DFT results

Task: estimate the r2SCAN result for the (001) surface of Cu3AsSeS3 [Cm] (ending in SeS over 2 Cu).
Answer: work function φ 5.65 eV

Q: What does r2SCAN give for a (101)-oriented ScCuAu surface [I4mm] (outermost layer Cu, subsurface Au)?
A: The work function φ is 4.24 eV.

Q: What does r²SCAN+rVV10 give for the (0001) surface of Sn5Te6 [R-3m] (ending in Te over Sn)?
A: The work function φ is 5.07 eV.

Task: estimate the r2SCAN result for the (110) surface of NpH2 [Fm-3m] (ending in NpH2 over NpH2).
Answer: work function φ 1.90 eV

Task: estimate the r2SCAN result for the (101) surface of Ba2Mn3Sb2O2 [I4/mmm] (ending in MnO over Sb).
Answer: work function φ 3.38 eV

Task: estimate the r2SCAN result for a (112̄0)-oriented Ti₂P surface [P6̄2m] (outermost layer 2 Ti, subsurface 3 P).
Answer: work function φ 3.23 eV

Task: estimate the r2SCAN result for a (001)-oriented ScZr₆In surface [P4/mmm] (outermost layer 2 Zr, subsurface ZrIn).
Answer: work function φ 3.87 eV

Q: What does r2SCAN give for the (110) surface of SmOs4B4 [P42/n] (ending in B over Os)?
A: The work function φ is 5.23 eV.